Computed values

1. amorphous In-Zn mixed oxide with a molar In-to-Zn ratio of 1:3, Zn atom (bonded to 4 O; 3.44 Å from the defect) at an O vacancy (charge +2; the missing O was bonded to 2 In and 2 Zn; nearest metals In at 2.1 Å, Zn at 2.6 Å, Zn at 2.6 Å, In at 2.7 Å and Zn at 3.2 Å): HSE06 on r²SCAN geometries (remark: such values missed their lab check; a learned potential made the glass; includes a lasting rearrangement of the glass) ⁶⁷Zn C_Q -19.5 MHz
2. low-density non-crystalline InGaZnO4 (mass density 5.53 g/cm³), Zn atom (bonded to 4 O at 1.94 to 2.02 Å), defect-free quenched configuration #4: HSE06 on r²SCAN geometries (remark: such values missed their lab check; a learned potential made the glass) ⁶⁷Zn C_Q 19.5 MHz
3. a-In–Ga–Zn–O with cation ratio In:Ga:Zn = 1:3:6, Zn atom (bonded to 4 O; 3.83 Å from the defect) at an O vacancy holding one H (charge +1; as H on metal; the missing O was bonded to 1 Ga and 3 Zn; nearest metals Zn at 1.7 Å, Zn at 1.9 Å, Zn at 2.2 Å, Ga at 2.9 Å and Zn at 2.9 Å): HSE06 on r²SCAN geometries (remark: such values missed their lab check; a learned potential made the glass) ⁶⁷Zn C_Q 36.5 MHz
4. a-In–Ga–Zn–O with cation ratio In:Ga:Zn = 5:1:6, Zn atom (bonded to 4 O; 3.59 Å from the defect) at an O vacancy holding one H (charge +1; as H on metal; the missing O was bonded to 1 In, 1 Ga and 1 Zn; nearest metals Ga at 1.8 Å, In at 2.0 Å, Zn at 2.8 Å, In at 3.4 Å and Zn at 3.7 Å): HSE06 on r²SCAN geometries (remark: such values missed their lab check; a learned potential made the glass; the sign means little, as η is near 1) ⁶⁷Zn C_Q 18.7 MHz
5. amorphous In-Ga-Zn oxide (In:Ga:Zn = 4:2:3), Zn atom (bonded to 4 O; 3.05 Å from the defect) at interstitial H (charge -1; as H on metal; nearest metals In at 1.8 Å, Zn at 2.3 Å, In at 2.8 Å, Zn at 3.0 Å and Zn at 3.1 Å): HSE06 on r²SCAN geometries (remark: such values missed their lab check; a learned potential made the glass; usually not the lowest form at this charge) ⁶⁷Zn C_Q 30.1 MHz
6. a-In–Ga–Zn–O with cation ratio In:Ga:Zn = 1:3:2, Zn atom (bonded to 4 O at 1.88 to 2.06 Å), defect-free quenched configuration #2: r²SCAN with semicore states (remark: such values missed their lab check; a learned potential made the glass) ⁶⁷Zn C_Q -27.8 MHz
7. a-In–Ga–Zn–O with cation ratio In:Ga:Zn = 1:1:2, Zn atom (bonded to 4 O; 2.30 Å from the defect) at interstitial H (charge +1; as a hydroxyl; nearest metals Zn at 2.3 Å, In at 2.5 Å, Zn at 2.6 Å, In at 2.7 Å and Zn at 3.2 Å): r2SCAN meta-GGA (remark: such values missed their lab check; a learned potential made the glass) ⁶⁷Zn C_Q -9.2 MHz, asymmetry parameter η of the electric field gradient tensor 0.58
8. a-In–Ga–Zn–O with cation ratio In:Ga:Zn = 5:1:3, Zn atom (bonded to 4 O; 3.10 Å from the defect) at interstitial H (charge -1; as a hydroxyl; nearest metals Zn at 2.4 Å, In at 2.5 Å, In at 2.6 Å, In at 2.9 Å and In at 3.1 Å): LAK on r²SCAN geometries (remark: such values missed their lab check; a learned potential made the glass; it may ionize in a larger cell; metals trap two of the electrons, and in HSE06 such forms are almost never as stable as charge +1; includes a lasting rearrangement of the glass) ⁶⁷Zn C_Q -21.5 MHz
9. amorphous In-Zn mixed oxide with a molar In-to-Zn ratio of 1:2, Zn atom (bonded to 4 O at 1.92 to 2.09 Å), defect-free quenched configuration #2: r²SCAN with semicore states (remark: such values missed their lab check; a learned potential made the glass) ⁶⁷Zn C_Q 21.8 MHz
10. a-In–Ga–Zn–O with cation ratio In:Ga:Zn = 2:1:2, Zn atom (bonded to 4 O; 3.77 Å from the defect) at an O vacancy (charge 0; the missing O was bonded to 3 In and 1 Ga; nearest metals Ga at 1.6 Å, In at 1.9 Å, In at 2.4 Å, In at 2.4 Å and Ga at 3.5 Å): HSE06 on r²SCAN geometries (remark: such values missed their lab check; a learned potential made the glass) ⁶⁷Zn C_Q 18.7 MHz
11. amorphous Ga-Zn mixed oxide with a molar Ga-to-Zn ratio of 5:1, Zn atom (bonded to 5 O at 1.99 to 2.38 Å), defect-free quenched configuration #2: HSE06 on r²SCAN geometries (remark: such values missed their lab check; a learned potential made the glass; the sign means little, as η is near 1) ⁶⁷Zn C_Q -11.5 MHz
12. amorphous Ga-Zn mixed oxide with a molar Ga-to-Zn ratio of 1:1, Zn atom (bonded to 5 O at 1.94 to 2.33 Å), defect-free quenched configuration #2: LAK on r²SCAN geometries (remark: such values missed their lab check; a learned potential made the glass) ⁶⁷Zn C_Q 35.3 MHz
13. amorphous Ga-Zn mixed oxide with a molar Ga-to-Zn ratio of 1:5, Zn atom (bonded to 4 O at 1.90 to 2.06 Å) (the higher in coupling of 2 such), defect-free quenched configuration #1: LAK on r²SCAN geometries (remark: such values missed their lab check; a learned potential made the glass) ⁶⁷Zn C_Q 28.0 MHz
14. amorphous In-Zn mixed oxide with a molar In-to-Zn ratio of 1:5, Zn atom (bonded to 4 O; 2.90 Å from the defect) at interstitial H (charge -1; as H on metal; nearest metals Zn at 1.6 Å, Zn at 1.9 Å, Zn at 2.4 Å, Zn at 2.4 Å and Zn at 2.9 Å): HSE06 on r²SCAN geometries (remark: such values missed their lab check; a learned potential made the glass; usually not the lowest form at this charge) ⁶⁷Zn C_Q -18.0 MHz
15. a-In–Ga–Zn–O with cation ratio In:Ga:Zn = 3:2:1, Zn atom (bonded to 5 O; 3.52 Å from the defect) at an O vacancy (charge +2; the missing O was bonded to 3 In and 1 Ga; nearest metals Ga at 2.1 Å, In at 2.3 Å, In at 2.4 Å, In at 2.8 Å and Zn at 2.9 Å): LAK on r²SCAN geometries (remark: such values missed their lab check; a learned potential made the glass; includes a lasting rearrangement of the glass) ⁶⁷Zn C_Q 27.1 MHz
16. a-In–Ga–Zn–O with cation ratio In:Ga:Zn = 2:1:3, Zn atom (bonded to 5 O; 3.53 Å from the defect) at an O vacancy (charge 0; the missing O was bonded to 1 In, 1 Ga and 2 Zn; nearest metals Zn at 1.7 Å, In at 1.7 Å, Ga at 2.0 Å, Zn at 2.4 Å and Zn at 3.5 Å): r2SCAN meta-GGA (remark: such values missed their lab check; a learned potential made the glass; it may ionize in a larger cell; includes a lasting rearrangement of the glass; the sign means little, as η is near 1) ⁶⁷Zn C_Q -10.8 MHz, asymmetry parameter η of the electric field gradient tensor 0.98
17. amorphous In-Ga-Zn oxide (In:Ga:Zn = 1:1:4), Zn atom (bonded to 4 O at 1.94 to 2.12 Å), defect-free, quenched sample 3: r²SCAN with semicore states (remark: such values missed their lab check; a learned potential made the glass) ⁶⁷Zn C_Q -18.2 MHz
18. a-In–Ga–Zn–O with cation ratio In:Ga:Zn = 2:2:1, Zn atom (bonded to 4 O at 1.89 to 2.02 Å), defect-free quenched configuration #4: LAK on r²SCAN geometries (remark: such values missed their lab check; a learned potential made the glass) ⁶⁷Zn C_Q -24.4 MHz
19. amorphous In-Zn mixed oxide with a molar In-to-Zn ratio of 1:1, Zn atom (bonded to 4 O; to 5 O without the defect; 2.53 Å from the defect) at an O vacancy (charge +2; the missing O was bonded to 3 In and 2 Zn; nearest metals In at 2.0 Å, In at 2.4 Å, Zn at 2.5 Å, Zn at 2.7 Å and In at 2.7 Å): LAK on r²SCAN geometries (remark: such values missed their lab check; a learned potential made the glass) ⁶⁷Zn C_Q 12.0 MHz
20. a-In–Ga–Zn–O with cation ratio In:Ga:Zn = 3:1:2, Zn atom (bonded to 4 O at 1.96 to 2.02 Å), defect-free quenched configuration #1: r2SCAN meta-GGA (remark: such values missed their lab check; a learned potential made the glass) ⁶⁷Zn C_Q -7.7 MHz, asymmetry parameter η of the electric field gradient tensor 0.59